CoNiPt intermetallic [P21/m] was studied in r²SCAN, where its saturation magnetisation μ_0M_s equals 0.97 T and its electron spin polarisation at εF equals -70 %.

Within r2SCAN+rVV10, Ce2SI2 [R-3m] is found to have a modulus of the Ce atomic spin moment with SO coupling of 1.00 μ_B.

RuIrGa2 intermetallic [P4/mmm] was studied in r²SCAN, where its ε2^inter(3 eV) equals 13 and its ε2^inter(5 eV) equals 6.6.

PbC12N4H10Br2 [P-1] was studied in r2SCAN with spin–orbit coupling, where its spin splitting of the valence band equals 0.00 meV, its valence-band spin-splitting coefficient α equals 0.00 eV Å, its conduction-band spin splitting equals 0.00 meV and its spin-splitting coefficient αCB equals 0.00 eV Å.

Ni7Ga3 intermetallic [C2/m] was studied in r²SCAN, where its n(Ni 3d) per atom summed over filled states equals 8.9, its centre of gravity of the occupied Ni 3d states with respect to the Fermi energy equals -1.88 eV, its n(Ga 4s) per atom summed over filled states equals 1.2, its centre of gravity of the occupied Ga 4s states with respect to the Fermi energy equals -7.54 eV, its n(Ga 4p) per atom summed over filled states equals 2.5 and its centre of gravity of the occupied Ga 4p states with respect to the Fermi energy equals -4.35 eV.

Within r2SCAN+rVV10 shifted to the HSE06 gap, C15H18ClNO4S [P21] is found to have a direct absorption onset at α = 1 μm⁻¹ of 5.01 eV, a computed onset–gap separation (E_onset − E_gap) of 0.05 eV, a direct absorption onset at α = 10 μm⁻¹ of 5.06 eV, a direct-transition absorption coefficient α(589 nm) of 0.00 per μm and a maximum theoretical PV efficiency for a 0.5-micrometer-thick absorber (direct absorption only) of 0.0 %.

Within HSE, lithium iridium silver hydride (LiIrAg2H6) [P-3m1] is found to have a computed smallest direct gap of 3.91 eV, a computed E_gap with SO coupling of 2.47 eV and a computed minimum vertical band gap in the presence of SOC of 3.71 eV.

Fe5Pt intermetallic [Cmmm] was studied in r²SCAN, where its unscreened Drude plasma frequency ħω_p equals 6.17 eV, its unscreened plasma energy (minimum over polarisation directions) equals 6.10 eV, its plasmonic figure of merit −ε′/ε″ at 633 nm equals 0.19, its total solar absorptance of an opaque surface equals 35 %, its T_lum (film thickness 10 nm) equals 24 % and its absorptive part ε2 of the interband dielectric function averaged from 800 to 2500 nm equals 31.